DFT results

We ran HSE on a neutral interstitial N atom in LaPt$_{4}$Zn [F-43m] (24-atom host supercell, chemical potentials taken from the elemental phases) (remark: doubtful: it includes the strain energy of another functional's geometry) and found that its formation energy is 2.34 eV.
We ran r²SCAN on a (11-20) slab of SrMg$_{2}$P$_{2}$ [P-3m1] (t$_{film}$ = 10.7 Å) and found that its calculated smallest direct gap is 1.871 eV.
When the (110) surface of TiTaWRu [P4mm] (4.4 Å film) is calculated with r²SCAN, the calculated band gap is 0.00 eV.
When Cu$_{3}$AsS$_{3}$Se [Cm] is calculated with DFT-LDA, the density of states within about 0.4 eV of the Fermi level is 0.309 states/eV per atom.
When a neutral interstitial H atom in CoPdGe$_{4}$ [R-3m] (24 atoms/cell) is calculated with r²SCAN, the density of states within about 0.4 eV of the Fermi level is 0.333 states/eV per atom.
We ran HSE on a (010) slab of Ba$_{3}$Zn$_{4}$Ge$_{2}$ [C2/m] (t$_{film}$ = 6.6 Å) and found that its work function is 2.92 eV.
We ran HSE on Ca$_{3}$La$_{4}$ [I4/mmm] and found that its calculated band gap is 0.00 eV.
When Na2AgPO4 [I-42m] is calculated with SevenNet-0 (machine-learned potential), the volume is 14.3 Å³/atom.